Calculated properties

Cu₂S₃ (P3m1, #156); r²SCAN; modulus of rigidity: 23 GPa; Young's modulus (Y): 65 GPa
InCdNaBr₄ (Pnma, #62); HSE06; computed min. direct gap: 3.17 eV; computed energy gap including spin-orbit interaction: 3.10 eV
K3Cu(CN)4 (R3c); derived from HSE06, and from the study of self-trapping (r²SCAN+rVV10, with the carrier's self-interaction removed), with any spin-orbit correction; computed energy gap, corrected for any spin-orbit coupling, minus the depth of the self-trapped hole (STH) state measured from the VBM: 3.54 eV
IrNiP (P4/nmm, #129); r²SCAN; net magnetization: 0.0 μ_B/atom
Zr₂NiTe₂ (R3̄m, #166); r²SCAN (remark: the magnetic order is undecided); net magnetization: 0.1 μ_B/atom
ZrYGe₂ (Cmcm, #63); r²SCAN+rVV10; mean E_vac for a set of vacancies: 1.53 eV
Ta₆Ba₄O₁₉ (I23, #197); r²SCAN; mean atomic volume: 15 Å^3/atom
Co₂Nd₂KSi₂ (P4/nmm, #129); r²SCAN+rVV10 (remark: 4f moments left out); net magnetization: 0.0 μ_B/atom
(0001)-oriented Au₅Ta₆C₄ surface (P3̄m1, #164); r²SCAN (remark: on (0001), next to Au); r2SCAN E_act for H₂O_ads dissociation: 1.49 eV; r2SCAN H₂O(g) dissociative chemisorption barrier: 1.20 eV; r²SCAN co-adsorption energy of adjacent H₂O fragments: 0.63 eV; transition-state energy ETS for dissociative adsorption of H₂O (r²SCAN): 1.20 eV
TaNbO5 (Pnma); r²SCANh; mean atomic volume: 18 Å^3/atom
GaCsSe₂-mC64; r²SCAN; ΔHf: -1.2 eV per atom
LuSc2SbO7 (Cmcm); r²SCAN; ΔHf: -3.2 eV per atom